First-principles data

Calculations on CN3Nb4 (Imm2, orthorhombic) (+3.6% uniaxial strain along [010]) with GGA-PBE yield a DOS within ~0.2 eV of E_F of 0.407 states/eV per atom.